With HSE06, we obtain for MoSi2-type Au2Al (I4/mmm) (+1.6% uniaxial strain along [110]) (remark: doubtful: the k-mesh, or the interpolation on it, may be too coarse; without LO-TO splitting) a top zone-centre optical mode of 213 cm^-1.